According to rev-vdW-DF2, subsurface interstitial H under the ferromagnetic Co(0001) surface (the most weakly bound atom of an adsorbed layer of 14.7 H atoms/nm² (7 per cell), with the others left on the surface, most stable site up to 2.15 Å deep) has a wavenumber ν̃ of the lowest of three localised hydrogen vibrations in a static lattice of 870 cm^-1, a middle of the three vibrational frequencies of H (host atoms fixed) of 1007 cm^-1 and a ν$_{max}$(H) (highest of 3 modes, fixed host) of 1015 cm^-1.
According to rev-vdW-DF2, an interstitial H atom in the subsurface layers of the Ni/Si-terminated NiSi(010) slab (lattice axes b < a < c, H coverage 10.4 nm⁻² (6 atoms per cell), most weakly bound adatom in its most stable site between 2.15 and 4.3 Å deep, other adatoms remaining on the surface) has a wavenumber ν̃ of the lowest of three localised hydrogen vibrations in a static lattice of 614 cm^-1, a middle of the three vibrational frequencies of H (host atoms fixed) of 675 cm^-1 and a ν$_{max}$(H) (highest of 3 modes, fixed host) of 1066 cm^-1.